Calculated properties

r²SCAN + SOC run on CsKPtBi2 (Pmma) finished: VB spin splitting = 0.00 meV, VB spin-splitting coefficient α = 0.00 eV Å, conduction-band spin splitting Δ_c = 0.00 meV, linear spin-splitting coefficient of the conduction band = 0.00 eV Å
r²SCAN + SOC run on antifluorite potassium hexachloroplatinate(IV) finished: VB spin splitting = 0.00 meV, VB spin-splitting coefficient α = 0.00 eV Å, conduction-band spin splitting Δ_c = 0.00 meV, linear spin-splitting coefficient of the conduction band = 0.00 eV Å
r²SCAN + SOC run on ZrTeS4 (C2/m) finished: VB spin splitting = 0.00 meV, VB spin-splitting coefficient α = 0.00 eV Å, conduction-band spin splitting Δ_c = 0.00 meV, linear spin-splitting coefficient of the conduction band = 0.00 eV Å
r²SCAN + SOC run on indium oxyfluoride (InOF) (Pmmn) finished: VB spin splitting = 0.00 meV, VB spin-splitting coefficient α = 0.00 eV Å, conduction-band spin splitting Δ_c = 0.00 meV, linear spin-splitting coefficient of the conduction band = 0.00 eV Å
r²SCAN + SOC run on AgH2F3 (C2/c) finished: VB spin splitting = 0.00 meV, VB spin-splitting coefficient α = 0.00 eV Å, conduction-band spin splitting Δ_c = 0.00 meV, linear spin-splitting coefficient of the conduction band = 0.00 eV Å
r²SCAN + SOC run on K2Cu2TiTe4 (C222) finished: VB spin splitting = 11 meV, VB spin-splitting coefficient α = 0.20 eV Å, conduction-band spin splitting Δ_c = 0.00 meV, linear spin-splitting coefficient of the conduction band = 0.11 eV Å
r²SCAN + SOC run on MgInRhO4 (P4_122) finished: VB spin splitting = 8 meV, VB spin-splitting coefficient α = 0.07 eV Å, conduction-band spin splitting Δ_c = 0.00 meV
r²SCAN + SOC run on Ag2Ta2O3F6 (P212121) finished: VB spin splitting = 3 meV, conduction-band spin splitting Δ_c = 0.00 meV, linear spin-splitting coefficient of the conduction band = 0.08 eV Å
r²SCAN + SOC run on Na3Ca3IO8 (R-3m) finished: VB spin splitting = 0.00 meV, VB spin-splitting coefficient α = 0.00 eV Å, conduction-band spin splitting Δ_c = 0.00 meV, linear spin-splitting coefficient of the conduction band = 0.00 eV Å
r²SCAN + SOC run on TlAlF4 (I4/mcm) finished: VB spin splitting = 0.00 meV, VB spin-splitting coefficient α = 0.00 eV Å, conduction-band spin splitting Δ_c = 0.00 meV, linear spin-splitting coefficient of the conduction band = 0.00 eV Å
r²SCAN + SOC run on strontium phosphide (Sr3P2) (P-3m1) finished: VB spin splitting = 0.00 meV, VB spin-splitting coefficient α = 0.00 eV Å, conduction-band spin splitting Δ_c = 0.00 meV, linear spin-splitting coefficient of the conduction band = 0.00 eV Å
r²SCAN + SOC run on TlPb2InCl8 (P2/m) finished: VB spin splitting = 0.00 meV, VB spin-splitting coefficient α = 0.00 eV Å, conduction-band spin splitting Δ_c = 0.00 meV, linear spin-splitting coefficient of the conduction band = 0.00 eV Å
r²SCAN + SOC run on Na4SnSi2Se6 (C2) finished: VB spin splitting = 31 meV, conduction-band spin splitting Δ_c = 160 meV
r²SCAN + SOC run on Ge2BrF4 (C2) finished: VB spin splitting = 15 meV, VB spin-splitting coefficient α = 0.09 eV Å, conduction-band spin splitting Δ_c = 0.00 meV
r²SCAN + SOC run on CaInF3 (R3m) finished: VB spin splitting = 0.00 meV, conduction-band spin splitting Δ_c = 0.00 meV, linear spin-splitting coefficient of the conduction band = 0.08 eV Å
r²SCAN + SOC run on Li5ThP3 (Cmcm) finished: VB spin splitting = 0.00 meV, VB spin-splitting coefficient α = 0.00 eV Å, conduction-band spin splitting Δ_c = 0.00 meV, linear spin-splitting coefficient of the conduction band = 0.00 eV Å
r²SCAN + SOC run on Li3IrH4 (Cmcm) finished: VB spin splitting = 0.00 meV, VB spin-splitting coefficient α = 0.00 eV Å, conduction-band spin splitting Δ_c = 0.00 meV, linear spin-splitting coefficient of the conduction band = 0.00 eV Å
r²SCAN + SOC run on olivine-type Mg2GeS4 finished: VB spin splitting = 0.00 meV, VB spin-splitting coefficient α = 0.00 eV Å, conduction-band spin splitting Δ_c = 0.00 meV, linear spin-splitting coefficient of the conduction band = 0.00 eV Å
r²SCAN + SOC run on Cs2AgSbI6 (Fm-3m) finished: VB spin splitting = 0.00 meV, VB spin-splitting coefficient α = 0.00 eV Å, conduction-band spin splitting Δ_c = 0.00 meV, linear spin-splitting coefficient of the conduction band = 0.00 eV Å
r²SCAN + SOC run on thortveitite-type Cd2As2O7 (C2/m) finished: VB spin splitting = 0.00 meV, VB spin-splitting coefficient α = 0.00 eV Å, conduction-band spin splitting Δ_c = 0.00 meV, linear spin-splitting coefficient of the conduction band = 0.00 eV Å
r²SCAN + SOC run on Ag2O(SO4) (C2/m) finished: VB spin splitting = 0.00 meV, VB spin-splitting coefficient α = 0.00 eV Å, conduction-band spin splitting Δ_c = 0.00 meV, linear spin-splitting coefficient of the conduction band = 0.00 eV Å
r²SCAN + SOC run on C4H9Br2NO2Pb2 (P-1) finished: VB spin splitting = 0.00 meV, VB spin-splitting coefficient α = 0.00 eV Å, conduction-band spin splitting Δ_c = 0.00 meV, linear spin-splitting coefficient of the conduction band = 0.00 eV Å
r²SCAN + SOC run on SrAc2H4S2 (I4/mmm) finished: VB spin splitting = 0.00 meV, VB spin-splitting coefficient α = 0.00 eV Å, conduction-band spin splitting Δ_c = 0.00 meV, linear spin-splitting coefficient of the conduction band = 0.00 eV Å
r²SCAN + SOC run on Cs2PdBr3F (Amm2) finished: VB spin splitting = 11 meV, VB spin-splitting coefficient α = 0.10 eV Å, conduction-band spin splitting Δ_c = 0.00 meV